| Formula | Symmetry | Case | Method | Work function φ [eV] | measured |
|---|---|---|---|---|---|
| Ca$_2$In | Pnma | (210) surface plane | DFT-r2SCAN | 3.09 | - |
| Li$_3$V$_2$Sb$_4$ | P6$_3$/mmc | (11$\bar{2}$0) surface plane | DFT-r2SCAN | 3.65 | - |
| orthorhombic NdAu₃In₃(012) slab | Pmmn, No. 59 | - | DFT-r2SCAN | 4.26 | - |
| Sr$_2$Rh | Fm$\bar{3}$m | (110) surface plane | DFT-r2SCAN | 2.51 | - |
| FeB-type thorium monosilicide | - | (001) surface plane | DFT-r2SCAN | 3.11 | - |
| Ti3Si2 | P4/mbm | (221) surface | DFT-r2SCAN | 4.23 | - |
| CaPrNi$_2$O$_6$ | P2$_1$/m | (010) surface plane | DFT-r2SCAN | 5.47 | - |
| BaPd$_2$Sb$_2$ | P4/nmm | (103) surface plane | DFT-r2SCAN | 3.67 | - |
| MnNi7 | Fm-3m | (110) surface | DFT-r2SCAN | 4.45 | - |
| ScTcGa | Imma | (031) surface plane | DFT-r2SCAN | 3.77 | - |
| Ca$_2$BiMnO$_6$ | P2$_1$/c | (011) surface plane | DFT-r2SCAN | 3.79 | - |
| NbAg$_2$ | P6/mmm | (10$\bar{1}$2) surface plane | DFT-r2SCAN | 4.22 | - |
| L10 iron platinum | P4/mmm | (102) surface plane | DFT-r2SCAN | 4.22 | - |
| ThRuSi2 | P21/m | (001) surface | DFT-r2SCAN | 4.45 | - |
| L12 trinickel aluminide | - | (111) surface plane | DFT-r2SCAN | 4.84 | - |
| Ti6PtGa | Pm-3 | (110) surface | DFT-r2SCAN | 3.34 | - |
| Hf3Nb2Ga3 | P63/mcm | (21-30) surface | DFT-r2SCAN | 4.19 | - |
| MnP-type platinum silicide | - | (011) surface plane | DFT-r2SCAN | 4.97 | PtSi (Pnma): work function = 4.97 eV |
| Rb$_3$Hg$_4$Bi$_2$ | C2/m | (20$\bar{1}$) surface plane | r2SCAN+rVV10 | 3.03 | - |
| NbNiAl | Imma | (121) surface | DFT-r2SCAN | 4.34 | - |
| ZrNiZn$_4$ | Pmma | (100) surface plane, no spin | DFT-r2SCAN | 4.20 | - |
| Ti2NbZn | P4/mmm | (110) surface | DFT-r2SCAN | 4.34 | - |
| MAB phase manganese aluminum boride | Cmmm | (151) surface plane | DFT-r2SCAN | 4.54 | - |
| La6FeTl2 | C2/m | (001) surface, no spin | DFT-r2SCAN | 2.82 | - |
| Zr$_2$Zn | I4/mmm | (211) surface plane | DFT-r2SCAN | 3.72 | - |
| Nd$_{11}$Cu$_4$In$_9$ | Cmmm | (110) surface plane | DFT-r2SCAN | 3.09 | - |
| Ti6GeN | R-3m | (21-31) surface | DFT-r2SCAN | 4.06 | - |
| TbMg2 | P63/mmc | (10-10) surface | DFT-r2SCAN | 3.39 | - |
| Fe$_5$Co$_4$Ge | C2/m | (001) surface plane | DFT-r2SCAN | 4.60 | - |
| La3SiTe2 | Fddd | (103) surface | r2SCAN+rVV10 | 3.08 | - |
| Zr$_8$Bi | Cmcm | (061) surface plane | DFT-r2SCAN | 3.60 | - |
| Ti$_2$V$_3$C$_4$ | C2/m | (31$\bar{2}$) surface plane | DFT-r2SCAN | 4.03 | - |